First-principles data

wurtzite AlN (P63mc), Ca on Al's site, charge 0, spin 1/2, about Cs symmetry, nucleus: Al with 4 N at 1.88 to 1.90 Å, 3.28 Å from the atom with the most spin, mean of 2 alike; hybrid DFT (HSE06) (remark: the isotropic part lacks core polarization); ²⁷Al Fermi contact coupling A_iso 0.33 MHz; ²⁷Al anisotropic hyperfine constant b (A∥ = a + 2b) 0.51 MHz